crystal & space group & system & functional & remark & result \\
\hline
MgHgI2 & P6_3/mmc, no. 194 & Cl dopant on an I site, 25% Cl-doped & HSE06 & - & lattice parameter a 4.050 Å; c 24.14 Å; doped-site bond distance d_avg, averaged over the 3 nearest neighbours 2.634 Å; relative change in volume per atom -7.477 % \\
TaMo3S4Te4 & Pm, no. 6 & - & r²SCAN+rVV10 & - & lattice parameter a 5.849 Å; lattice constant b 3.367 Å; c 13.65 Å \\
Ca4PtAu & - & (001) film, about 11 Å thick (on the ordered crystal's own axes) & PBEsol & - & lattice parameter a 8.125 Å; lattice constant b 8.125 Å; mean nearest-neighbour (NN) spacing 2.868 Å; vertical distance between the top and bottom atoms 9.273 Å \\
Cr2Ir & Fd-3m, no. 227 & Sb dopant on a Cr site, 1 in every 16 substituted & r²SCAN & - & lattice parameter a 6.707 Å; doped-site bond distance d_avg, averaged over the 6 nearest neighbours 2.496 Å; relative change in volume per atom 3.521 % \\
AgAu3In & C2/c, no. 15 & - & PBEsol & doubtful: the k-mesh, or the interpolation on it, may be too coarse & lattice parameter a 5.114 Å; lattice constant b 14.55 Å; c 5.066 Å; conventional-cell β 110.5 deg \\
ZnInF5 & C2/c, no. 15 & - & HSE06 & - & lattice parameter a 8.754 Å; lattice constant b 6.514 Å; c 7.371 Å \\
RhPd3Te6 & R3 & Se substituting for Te (site 2 of 2), 1 in 18 & PBEsol & - & lattice parameter a 7.045 Å; c 16.11 Å; doped-site bond distance d_avg, averaged over the 4 nearest neighbours 2.592 Å; relative change in volume per atom -1.019 % \\
La2Fe2GeSi & P4mm, no. 99 & Ga dopant on a Si site, 1 in every 4 substituted & r²SCAN & - & lattice parameter a 4.167 Å; c 7.081 Å; doped-site bond distance d_avg, averaged over the 4 nearest neighbours 2.445 Å; relative change in volume per atom 0.531 % \\
Ba2SrWO6 & C2/m, no. 12 & Se dopant on an O site (5-fold site), 1 in every 24 substituted & HSE06 & - & lattice parameter a 10.55 Å; lattice constant b 6.021 Å; c 6.145 Å; avg. dopant–NN distance 2.597 Å; relative change in volume per atom 4.407 % \\
delafossite ScCuO2 & R-3m, no. 166 & La dopant on a Sc site, 1 in every 13 substituted & r²SCAN & - & lattice parameter a 3.265 Å; c 17.01 Å; doped-site bond distance d_avg, averaged over the 6 nearest neighbours 2.376 Å; relative change in volume per atom 2.986 % \\
Si4CSn3 & P-4m2, no. 115 & - & r²SCAN & - & lattice parameter a 3.932 Å; c 11.48 Å; ρ 4.496 g/cm^3; mean nearest-neighbour (NN) spacing 2.394 Å; average distance from Sn to its 4 nearest neighbors 2.542 Å \\
La8PtPd5 & I-4, no. 82 & Li dopant on a Pd site (site 1 of 2), 1 in every 10 substituted & r²SCAN & - & lattice parameter a 9.246 Å; c 9.168 Å; doped-site bond distance d_avg, averaged over the 4 nearest neighbours 3.120 Å; relative change in volume per atom 1.116 % \\
kesterite Cu2ZnSnS4 & - & Hf dopant on a Cu site (site 1 of 2), 1 in every 8 substituted & r²SCAN & - & lattice parameter a 5.488 Å; c 11.03 Å; doped-site bond distance d_avg, averaged over the 4 nearest neighbours 2.404 Å; relative change in volume per atom 4.804 % \\
InGa3P3Sb & Pm, no. 6 & Cd dopant on an In site, 1 in every 4 substituted & r²SCAN & - & lattice parameter a 7.019 Å; lattice constant b 4.027 Å; c 7.098 Å; doped-site bond distance d_avg, averaged over the 4 nearest neighbours 2.559 Å; relative change in volume per atom -0.480 % \\
Ta5NbRu6 & C2/m, no. 12 & - & r²SCAN & - & lattice parameter a 8.141 Å; lattice constant b 12.70 Å; c 4.327 Å \\
Ga4SnSb2Se & I-42m, no. 121 & - & HSE06 & - & lattice parameter a 6.068 Å; c 12.17 Å \\
TaW6Al & P4/mmm, no. 123 & - & r²SCAN & - & lattice parameter a 4.487 Å; c 6.356 Å \\
KTlS3 & Cc, no. 9 & N dopant on a S site (next to 2 S), 1 in every 18 substituted & PBEsol & - & lattice parameter a 6.969 Å; lattice constant b 10.30 Å; c 7.092 Å; doped-site bond distance d_avg, averaged over the 2 nearest neighbours 1.700 Å; relative change in volume per atom 0.161 % \\
IrAl3 & P6_3/mmc, no. 194 & Sb dopant on an Ir site, 5.56% Sb-doped & PBEsol & - & lattice parameter a 4.275 Å; c 7.827 Å; doped-site bond distance d_avg, averaged over the 11 nearest neighbours 2.912 Å; relative change in volume per atom 1.536 % \\
Mg9AgIn2 & P4/mmm, no. 123 & - & r²SCAN & - & lattice parameter a 4.400 Å; c 13.26 Å \\
Pt2In3 & P-3m1 & Y substituting for In (11-fold site), 1 in 18 & r²SCAN & - & lattice parameter a 4.574 Å; c 5.639 Å; doped-site bond distance d_avg, averaged over the 11 nearest neighbours 3.072 Å; relative change in volume per atom 1.240 % \\
Ca2GeS4 & P2_1, no. 4 & N dopant on a S site (site 3 of 4), 1 in every 16 substituted & HSE06 & - & lattice parameter a 6.561 Å; lattice constant b 6.815 Å; c 7.704 Å; avg. dopant–NN distance 1.825 Å; relative change in volume per atom 1.008 % \\
SiC & P3m1 & N substituting for C (site 5 of 5), 1 in 20 & r²SCAN & - & lattice parameter a 3.075 Å; c 12.56 Å; doped-site bond distance d_avg, averaged over the 4 nearest neighbours 1.919 Å; relative change in volume per atom -0.488 % \\
Cs2NiCl5 & I4mm & - & HSE06 & - & lattice parameter a 7.407 Å; c 10.10 Å; ρ 3.009 g/cm^3; mean nearest-neighbour (NN) spacing 2.582 Å; shortest interatomic distance 2.212 Å \\
TaRh2Ni & P4/mmm, no. 123 & - & r²SCAN & - & lattice parameter a 3.852 Å; c 3.691 Å \\
Ti2Mo3 & R-3m, no. 166 & - & r²SCAN & - & lattice parameter a 4.429 Å; c 13.89 Å \\
Ti2ZnSb3 & P-4m2, no. 115 & - & r²SCAN & - & lattice parameter a 3.826 Å; c 8.275 Å \\
GaSnTe & R-3m & - & r²SCAN+D3(BJ) & - & lattice parameter a 4.297 Å; c 36.26 Å; ρ 5.430 g/cm^3; mean nearest-neighbour (NN) spacing 2.650 Å; mean layer spacing 12.09 Å \\
BaCa2Au2 & I4/mmm, no. 139 & - & r²SCAN & - & lattice parameter a 4.843 Å; c 13.29 Å; ρ 6.512 g/cm^3; mean nearest-neighbour (NN) spacing 3.126 Å; shortest interatomic distance 2.891 Å \\
Cu2ZnSiS4 & Pmn2_1, no. 31 & Ni dopant on a Cu site, 1 in every 8 substituted & r²SCAN & - & lattice parameter a 7.290 Å; lattice constant b 6.406 Å; c 6.122 Å; doped-site bond distance d_avg, averaged over the 4 nearest neighbours 2.263 Å; relative change in volume per atom -0.249 % \\
Ga2AsSb & Pmn2_1, no. 31 & Ge dopant on a Ga site (site 3 of 4), 1 in every 16 substituted & r²SCAN & - & lattice parameter a 4.184 Å; lattice constant b 16.78 Å; c 5.912 Å; doped-site bond distance d_avg, averaged over the 4 nearest neighbours 2.592 Å; relative change in volume per atom 1.062 % \\
post-perovskite MgGeO3 & Cmcm, no. 63 & Cu dopant on a Ge site, 1 in every 6 substituted & r²SCAN & - & lattice parameter a 2.821 Å; lattice constant b 9.338 Å; c 6.909 Å; doped-site bond distance d_avg, averaged over the 6 nearest neighbours 1.947 Å; relative change in volume per atom 0.025 % \\